Computed values

Task: estimate the PBEsol result for FeCo3B4 (Cm).
Answer: average distance from Fe to its 7 nearest neighbors 2.085 Å and average distance from Co to its 7 nearest neighbors 2.093 Å